r2SCAN meta-GGA gives tetragonal Sr2Ni3IrSn4 (P-4m2) an Ir NQCC (absolute value) of 51.2 MHz and a highest NQR transition frequency for Ir of 25.6 MHz.

HSE06 with spin–orbit coupling predicts that hole carriers in B1 lanthanum nitride has a Seebeck coefficient α for a doping density of 1e+18/cm³ at 900 K of -82 μV K⁻¹, a Seebeck coefficient α for a doping density of 1e+19/cm³ at 900 K of 402 μV K⁻¹, a Seebeck coefficient α for a doping density of 1e+20/cm³ at 900 K of 362 μV K⁻¹ and a Seebeck coefficient α for a doping density of 1e+21/cm³ at 900 K of 190 μV K⁻¹.

HSE06 with spin–orbit coupling predicts that hole carriers in hexagonal CaNiO3 (P6_3mc) has a Seebeck coefficient α for a doping density of 1e+18/cm³ at 900 K of 786 μV K⁻¹, a Seebeck coefficient α for a doping density of 1e+19/cm³ at 900 K of 588 μV K⁻¹, a Seebeck coefficient α for a doping density of 1e+20/cm³ at 900 K of 393 μV K⁻¹ and a Seebeck coefficient α for a doping density of 1e+21/cm³ at 900 K of 224 μV K⁻¹.

HSE06 with spin–orbit coupling gives conduction-band electrons in α-zinc diphosphide a Seebeck coefficient α for a doping density of 1e+18/cm³ at 600 K of -610 μV K⁻¹, a Seebeck coefficient α for a doping density of 1e+19/cm³ at 600 K of -412 μV K⁻¹, a Seebeck coefficient α for a doping density of 1e+20/cm³ at 600 K of -218 μV K⁻¹ and a Seebeck coefficient α for a doping density of 1e+21/cm³ at 600 K of -76 μV K⁻¹.

r2SCAN with HSE06 band edges gives a native O interstitial in triclinic Bi7Ta3O18 (P1) (remark: further charges may be stable) a PL FWHM (300 K, electron capture, initial charge -1) of 0.69 eV.

r2SCAN+rVV10 with HSE06 band edges gives a bilayer with Bi2Te3 on top of ZrS2 (remark: this method failed a lab check: barrier for holes) a valence-band edge of ZrS2 above that of Bi2Te3 of -1.302 eV.

r2SCAN with HSE06 band edges predicts that a W substitutional on Sb in orthorhombic LaSb3O9 (Cmcm) (Wyckoff position 8f (0, 0.38, 0.59), at the chemical potential limit most favorable to the defect) (remark: further charges may be stable) has a ΔE_f(q = +1) with the Fermi energy at the VBM of -2.19 eV, a ΔE_f(q = 0) with the Fermi energy at the VBM of 0.97 eV and a ΔE_f(q = -1) with the Fermi energy at the VBM of 4.95 eV.

r2SCAN meta-GGA predicts that tetragonal Pd12PtSb3 (P4/mmm) has a principal component of the electric field gradient at the platinum site of -9.65 ×10²¹ V/m² and an asymmetry parameter of the electric field gradient at Pt of 0.00.

r2SCAN with HSE06 band edges gives a Sb substitutional on Ge in scheelite-type hafnium germanate (at the chemical potential limit most favorable to the defect) (remark: further charges may be stable) a midgap formation energy of 1.00 eV.

r2SCAN+rVV10 gives the Ge4As2Te7(0001) (R-3m)/InPS4(100) (I-4) interface a potential step due to the interface dipole of -0.09 eV.

r2SCAN with spin–orbit coupling gives Zr5NbFe4 (P4/mmm) a μ_orb of Nb (spins ∥ c) of -0.014 Bohr magnetons and a local orbital moment on Nb for spin quantisation along the a axis of -0.009 Bohr magnetons.

r2SCAN meta-GGA predicts that the 197Au Mössbauer spectrum of Y2Au2Pb (P42/mnm) has a gold quadrupole splitting Δ of 1.28 mm/s, a principal component of the electric field gradient at the gold site of 11.0 ×10²¹ V/m² and an asymmetry parameter of the electric field gradient at Au of 0.79.